Compound  Symmetry  System  Functional  Result
ZnMnAl₄Se₈  P4̄, no. 81  (0 0 1) surface plane, outermost layer half a layer of Al, subsurface 2 Se and MnAl, from the bulk band edges  HSE06 hybrid DFT  electron affinity 4.4 eV
YZrSb  I4/mmm, no. 139  (1 0 1) surface plane, outermost layer half a layer of Zr, subsurface Y  r²SCAN+rVV10  work function 3.2 eV
bixbyite indium sesquioxide  -  Mo-on-In substitution adjacent to a F-on-O substitution  HSE06 hybrid DFT  net spin moment (charge +4) 0 μB; net spin moment (charge +3) 1 μB; net spin moment (charge +2) 2 μB
TaTe4I  P-1  -  r²SCAN+rVV10 with HSE06 band edges  n type limit below conduction band -0.25 eV